Computed values

a substrate-free ZrO2 film 6 cation layers thick, cut parallel to the (110) plane of the tetragonal P42/nmc crystal (indexed on a 3.6 × 3.6 × 5.2 Å cell, with 1 × (3 O replaced by 2 N) on each face per 26 Å² cell) was studied in r2SCAN+rVV10 (remark: not checked against measurements; it may have no barrier to the lower form; only metastable), where its eff. coordination no., cation layer 1 from the surface, avg. of both faces equals 4.9, its eff. coordination no., cation layer 2 from the surface, avg. of both faces equals 6.2 and its eff. coordination no., cation layer 3 from the surface, avg. of both faces equals 6.6.